GAM predicts that a neutral S vacancy in NaFeS2O8 (space group C2/m) (36-atom cell, from the pure elements) (remark: not the ground state; doubtful: it includes the strain energy of another functional's geometry) has a formation energy of 7.95 eV. BEEF-vdW gives Co$_{\mathrm{Pt}}$ in C15 PuPt$_2$ (1 out of 16) (remark: doubtful) a density of states within about 0.4 eV of the Fermi level of 2.194 states/eV per atom, a spin polarisation near the Fermi level of 78.20 %, a net spin moment of the cell of 40.93 μB and a largest spin moment on one atom of 5.307 μB. r²SCAN predicts that Ga$_{\mathrm{Al}}$ in trigonal aluminum tantalum carbide AlTaC$_2$ (space group P3m1) (1 out of 9) has a density of states within about 0.4 eV of the Fermi level of 0.103 states/eV per atom. LDA predicts that a neutral B interstitial in Mg3Zn8Ga (space group Cm) (36-atom cell, from the pure elements) (remark: doubtful: it includes the strain energy of another functional's geometry) has a formation energy of 1.48 eV.